First-principles data

PBEsol gives Fe migration by the vacancy mechanism in hexagonal La2O3 [P-3m1] (path: the lowest for long-range travel within one plane, on La's site, paired with a vacancy of La, charge -3) (remark: a rival form or path lies close; the supercell may bias an open shell's anisotropy; not checked against measurements) a lowest eigenvalue of the saddle-point elastic dipole tensor relative to the orientation-averaged ground state (positive for lattice expansion) of -3.6 eV, an intermediate principal value of the saddle-point elastic dipole tensor relative to the orientation-averaged ground state (positive = expansive) of 1.8 eV and a maximum eigenvalue of the elastic dipole difference P_saddle − ⟨P_gs⟩, with ⟨ ⟩ the average over orientations (positive = expansive) of 10.6 eV.
r2SCAN+rVV10 predicts that polar orthorhombic (Pca21) HfO2 with Al on 6.25% of the cation sites and Ta on 6.25% of the cation sites (stress-free, one quasi-random Hf28Al2Ta2O64 cell, lowest unconstrained path found for polarization reversal in 32 formula units) has a V_TS per cation of 33.06 Å^3 and a computed bandgap energy (at the transition state) of 4.39 eV.
HISS gives a silicon dangling bond with three silicon back bonds near the interface of Hf0.5Zr0.5O2 on SiO2/Si(001) (depth 0.7 Å in the Si, lower (001) face against SiO2, interface 4) (remark: one site in one model; the same calculation in HSE06 failed its lab check) a U_eff (q = 0) of 1.10 eV.
harmonic transition-state theory on optB88-vdW//rev-vdW-DF2 predicts that the reaction TiBr4* → TiBr3* + Br* on Si-terminated C54-TiSi2(111) (remark: the same calculation in rev-vdW-DF2 missed its lab check on barriers) has a base-10 logarithm of the forward reaction rate constant in s⁻¹ at 200 °C of 10.0, a base-10 logarithm of the forward reaction rate constant in s⁻¹ at 300 °C of 10.4, a base-10 logarithm of the forward reaction rate constant in s⁻¹ at 400 °C of 10.7, a log10 of the reverse rate coefficient in s⁻¹ per surface site at 300 °C, for unit coverages of the reacting species of 8.4 and a log10 of the reactive uptake coefficient per gas-surface collision at T = 300 °C of 0.0.
PBEsol ΔSCF on HSE06+D3(BJ) geometries gives an O atom (bonded to 1 H at 0.97 Å and 2 Hf at 2.10 to 2.17 Å; bonded to the added H; 1.1 Å into the amorphous HfO2 from the interface) at interstitial H (charge +1; 0.2 Å into the amorphous HfO2 from the interface) in a stack of 1L MoS2 covered by amorphous HfO2 (remark: atoms' shifts narrowly missed their lab check; one small model of the interface) an O 1s core-level shift relative to the same atom in the defect-free structure of 2.42 eV, an O 1s ΔBE, initial-state part (with defect minus without, same atom) of 1.68 eV and a final-state (screening) contribution to the O 1s binding energy shift relative to the same atom in the defect-free structure of 0.74 eV.
ωB97M-V//ωB97X-D3(BJ) gives gaseous Cu(OH)(dmap) (name: (1-dimethylamino-2-propoxo)(hydroxo)copper) (remark: not checked against measurements; a ground state's spin is unsure; the ion is at best metastable) an adiabatic ionization potential of 8.26 eV.
RPBE//rev-vdW-DF2 gives adsorbed SiHCl2 on Si-terminated CoSi2(111) (remark: the same calculation in rev-vdW-DF2 missed its lab check) a formation energy (gas-phase references: HCl, SiH4, H2) of -1.74 eV.
RPBE//rev-vdW-DF2 gives Mo(CH3) adsorbed on Mo(110) (remark: the same calculation in rev-vdW-DF2 missed its lab check) a formation energy with Mo(s), CH4(g) and H2(g) as reference states of 1.67 eV.
RPBE gives diffusion of the Al self-interstitial along the coincidence interface of Al-terminated θ-CuAl2(001) with O-terminated α-quartz SiO2(0001) (lattices matched 3:5 by surface cells, in-plane rotation 15°, SiO2 lattice strained to fit by 3.5% and -0.4%) (remark: the same calculation in r2SCAN missed its lab check; an idealized interface; the defect's lowest form includes an antisite, and might come apart) an energy change on moving the defect from bulk CuAl2 to the boundary (negative if energetically favourable) of -1.08 eV.
r2SCAN-D4//ωB97X-D3(BJ) predicts that the abstraction reaction SiH3N(CH3)2 + Cl → SiH3N(CH2)(CH3) + HCl in the gas phase has a ΔH_r(T = 298 K) of -63.3 kJ mol⁻¹.
r2SCAN+rVV10 on rescaled rev-vdW-DF2 geometries gives a single Ta_Si defect 4.2 Å beneath the Si-terminated TaSi2(10-12) surface (remark: the same calculation in rev-vdW-DF2 missed its lab check on pure metals) a formation energy of substitutional Ta on the Si site (referenced to the elemental solids) of 1.86 eV.
r2SCAN gives an O atom (bonded to 1 In, 2 Ga and 1 Zn; to 2 Ga and 1 Zn without the defect; 3.46 Å from the defect) at interstitial H (charge -1; as a hydroxyl; nearest metals Ga at 2.4 Å, Ga at 2.6 Å, Zn at 2.9 Å, In at 2.9 Å and Zn at 3.0 Å) in InGaZnO4 with an amorphous structure (remark: not checked against measurements; a learned potential made the glass; it may ionize in a larger cell; metals trap two of the electrons, and in HSE06 such forms are almost never as stable as charge +1; includes a lasting rearrangement of the glass; without the cell's charged background, about 0.2 eV higher per unit of positive charge; with the core hole its sign may differ) an initial-state contribution to the O 1s binding energy shift from the average over O atoms in the defect-free film of 0.49 eV and a defect-induced initial-state shift in the O 1s binding energy of the same atom of 0.28 eV.